Computed values

With r²SCAN+rVV10, we obtain for Tl$_{2}$CdGeSe$_{4}$ [I$\bar{4}$2m] a magnetic moment of 0.00 μB/atom.

With r²SCAN+rVV10, we obtain for KMgAs [P6$_{3}$/mmc] a magnetic moment of 0.00 μB/atom.

With r²SCAN+rVV10, we obtain for half-Heusler LiMgSb [F$\bar{4}$3m] a magnetic moment of 0.00 μB/atom.

Calculations on ThPt2Si2 [P4/nmm] with DFT (r2SCAN) yield a magnetic moment of 0.00 μB/atom.

Calculations on potassium silicofluoride (K$_{2}$SiF$_{6}$) [P$\bar{3}$m1] with DFT (PBEsol) yield a magnetic moment of 0.00 μB/atom.

Calculations on YbNiH$_{3}$ [Pm$\bar{3}$m] with DFT (r2SCAN) yield a magnetic moment of 0.00 μB/atom.